reaction Al(hfac)(CH3)2* → Al(hfac)(CH3)* + CH3* on Al/Cu-terminated θ-CuAl2(101), hfac: hexafluoroacetylacetonate | optB88-vdW//rev-vdW-DF2 (remark: this method puts whole depositions too far uphill) | reaction energy (each species adsorbed separately) -0.33 eV
hydrogen-passivated silicon (110) surface outside the reaction site, reaction SiH3CH3(g) → SiH2CH3* + H* (dissociative adsorption) at two top atoms that face each other across a trough (bare Si and bare Si), slab model with a 1.25 nm² lateral cell | r2SCAN+rVV10 | length of the new Si-Si bond in the product 2.36 Å | length of the new H-Si bond in the product 1.49 Å
In-Ga-O in the amorphous phase (In:Ga at. ratio 3:1), O atom (bonded to 3 In and 1 Ga at 2.00 to 2.26 Å), undefected host, quenched structure no. 5 | r2SCAN with semicore states (remark: such values missed their lab check; a learned potential made the glass) | quadrupole coupling C_Q of ¹⁷O -0.84 MHz
baddeleyite (zirconium dioxide), In_Zr, charge +1, spin 1, about C1 symmetry, nucleus: O with 1 In at 2.08 Å and 2 Zr at 2.08 to 2.12 Å, 2.78 Å from the atom with the most spin | r2SCAN on HSE06 geometries (remark: a lower, rearranged state exists) | quadrupole coupling eQVzz/h of ¹⁷O -2.33 MHz | net spin on the atom (in its Voronoi cell) 0.091 electrons